Calculated properties

Formula & Symmetry & Functional & Result \\
\hline
copper metavanadate (CuV$_2$O$_6$) & C2/c & r2SCAN meta-GGA & bulk modulus K 68 GPa \\
YNi4Si & Cmmm & r2SCAN meta-GGA & reflectivity (450 nm) 53 %; reflectivity (550 nm) 60 %; reflectivity (633 nm) 63 %; reflectivity (650 nm) 64 % \\
PdSiTe$_4$ & Cmc2$_1$ & r2SCAN+rVV10 & g(E$_F$) 0.29 per eV per atom \\
Ag$_5$Ga & C2/m & r2SCAN meta-GGA & stiffness coefficient c$_{44}$ 44.1 GPa; stiffness coefficient c$_{55}$ 19.6 GPa; stiffness coefficient c$_{66}$ 38.1 GPa; stiffness coefficient c$_{15}$ 14.1 GPa; stiffness coefficient c$_{25}$ 3.1 GPa; stiffness coefficient c$_{35}$ -16.3 GPa \\
V$_3$Fe & P4/mmm & r2SCAN meta-GGA & local magnetic moment on Fe 2.03 Bohr magnetons \\
yttrium pentaphosphate (YP$_5$O$_{14}$) & C2/c & r2SCAN meta-GGA & shear modulus 37.5 GPa; Young's modulus E 93.5 GPa; negative ratio of transverse to axial strain 0.25; mass density 3.02 g cm⁻³; bulk modulus of elasticity 60.5 GPa; universal anisotropy index A^U 0.43 \\
GaHfSbO$_6$ & P4$_2$nm & r2SCAN shifted to the HSE06 gap & static index of refraction (electronic only) 1.96; high-frequency relative permittivity 3.85; refractive index at 589 nm 1.99; long-wavelength birefringence 0.098; Δn(589 nm) 0.101; Abbe number V$_d$ 43 \\
KCaPu2Br8 & P2/m & r2SCAN+U & average volume per atom 36.6 Å^3/atom \\
HfNi$_4$Pd & F-43m & r2SCAN meta-GGA & imaginary dielectric function ε$_2$ (interband only) at 0.5 eV 93; imaginary dielectric function ε$_2$ (interband only) at 0.75 eV 74; imaginary dielectric function ε$_2$ (interband only) at 1 eV 62; imaginary dielectric function ε$_2$ (interband only) at 1.25 eV 50; imaginary dielectric function ε$_2$ (interband only) at 1.5 eV 36; imaginary dielectric function ε$_2$ (interband only) at 2 eV 21 \\
Ba5Sb3Cl & P63/mcm & r2SCAN+rVV10 & electric field gradient V$_{zz}$ at Sb 6.47 ×10²¹ V/m²; η$_Q$(Sb) 0.86; unsigned quadrupole coupling constant (QCC) of Sb 85.0 MHz; max. NQR freq. (Sb) 23.0 MHz; electric field gradient V$_{zz}$ at Cl 0.79 ×10²¹ V/m²; η$_Q$(Cl) 0.00 \\
CuAsTe & C2/m & r2SCAN meta-GGA & Te 5s orbital occupancy per atom 1.9; occupied Te 5s band center relative to the Fermi level -11.13 eV; Te 5p orbital occupancy per atom 4.3; occupied Te 5p band center relative to the Fermi level -2.74 eV \\
Cu$_4$Zn$_3$Ga$_2$ & R-3m & r2SCAN meta-GGA & d$_{NN}$(Cu–Ga) 2.43 Å; d$_{NN}$(Cu–Zn) 2.47 Å \\